r2SCAN meta-GGA predicts that MoW2O9 (P-3m1) (remark: doubtful) has an electron effective mass m* of 0.25 mₑ.
LAK gives a 2D sheet of rhombohedral BiSbSnTe4 (R3m, #160) (2 layers) (remark: doubtful) an electron affinity χ of 4.1 eV.
GGA-PBE predicts that orthorhombic GeNi (001) (8.8 Å film) has an average nearest-neighbor distance of 2.365 angstrom, a slab thickness d between the centres of the outermost atoms of 7.667 angstrom and a closest atom–atom distance of 2.353 angstrom.
HSE06@PBE predicts that wurtzite CSi (11-20) (9.2 Å film, hydrogen-capped) has a calculated direct band gap of 3.815 eV. Experimentally, bulk CSi (3C, F-43m) has a smallest direct gap of 6.0 eV (298 K).
MACE-MPA-0 (machine-learned potential) predicts that tetragonal Co3Ni (P4/mmm, #123) has a bulk modulus of 213 GPa.
PBE+U predicts that the (001) surface of Fe2TeO6 (P42/mnm) (13.4 Å film) (remark: not the ground state) has a magnetic moment per atom of 1.1 Bohr magnetons per atom.
MACE-MPA-0 (machine-learned potential) gives a N_O center (6-fold site) in tetragonal GaO6Sr2Ta (I4/m, #87) (1 in 24) a substitutional energy of 4.2 eV.
SevenNet-l3i5+D3(BJ) (machine-learned potential) predicts that a Va_Hf^{×} center in anatase HfO2 (I41/amd, #141) (30-atom cell, O-rich) has a formation enthalpy of 6.9 eV.
LAK predicts that the (100) surface of LaAlO3 (I4/mcm) (10.8 Å film) has an electron affinity χ of 2.2 eV.
PET-OMat-S (machine-learned potential) gives α-MoSi2 (001) (I4/mmm, #139) (11.7 Å film) a surface energy per unit area of 2.1 J/m^2.
vdW-DF2 predicts that scheelite LaNbO4 (001) (5.7 Å film) has an ionization energy of 6.9 eV.
PET-OMat-S+D3(BJ) (machine-learned potential) gives monoclinic Al3As2In5P2Sb4 (Cm, #8) a V/N of 28 Å³/atom.
DFT-LDA gives orthorhombic B4Fe2Mo (001) (Immm, #71) (18.8 Å film) a density of electronic states g(E) within roughly 0.2 eV on either side of the Fermi level of 0.569 states/eV per atom, a spin polarisation in the vicinity of the Fermi level of -51.80 % and a maximum site-projected spin moment of 1.550 Bohr magnetons.
GGA-PBE predicts that a N_i^{×} center in cubic LiPt (Pm-3m, #221) (32-atom cell) has a largest host-atom relaxation distance of 0.356 angstrom.
PET-OMat-S (machine-learned potential) predicts that B1 INa (110) (4.5 Å film) has a surface energy per unit area of 0.1 J/m^2.
GGA-PBEsol predicts that monoclinic AsH8Na2O10P (Pm, #6) has a V/N of 10 Å³/atom.
GGA-PBE gives a Pt_Ni center (next to 8 Al and 6 Ni) in tetragonal Al4CoNi3 (P4/mmm, #123) (under +1.5% of biaxial strain in the (001) plane, 16.7% Pt) a density of electronic states g(E) within roughly 0.4 eV on either side of the Fermi level of 0.537 states/eV per atom, a spin polarisation in the vicinity of the Fermi level of -7.58 %, a total magnetic moment per cell of 0.879 Bohr magnetons and a maximum site-projected spin moment of 0.337 Bohr magnetons.
GGA-PBE gives a Va_Ti^{×} center (site 1 of 4) in trigonal AlC2NbTi2 (P3m1, #156) (48-atom cell) a mean outward relaxation of the nearest neighbours around the defect of 0.046 angstrom and a largest host-atom relaxation distance of 0.052 angstrom.
SevenNet-0 (machine-learned potential) gives orthorhombic AlCdInO4 (Imma, #74) an arithmetic mean of the Voigt and Reuss shear moduli of 50.94 GPa, a Young's modulus (Voigt–Reuss–Hill average) of 136.7 GPa and an ω_max(Γ) of the simulation cell of 626.6 cm^-1.
GGA-PBE predicts that orthorhombic NiPdSi2 (Pmc21, #26) has a density of electronic states g(E) within roughly 0.2 eV on either side of the Fermi level of 0.279 states/eV per atom.
PET-OMat-S (machine-learned potential) predicts that SrSnS2 (P21/c) has a V/N of 27 Å³/atom.
PET-MAD-S 1.6 (machine-learned potential) predicts that rhombohedral AlGaNP (11-20) (R3m, #160) (3.5 Å film) has a surface energy per unit area of 0.5 J/m^2.
DFT-LDA gives the (101) surface of PtMn (P4/mmm) (8.9 Å film) (remark: not the ground state; doubtful: it includes the strain energy of another functional's geometry) a surface energy per unit area of 1.9 J/m^2.
DFT-LDA gives a sheet of 2H-WSSe (P63mc) (2 layers) a cleaving energy of 0.2 J/m^2.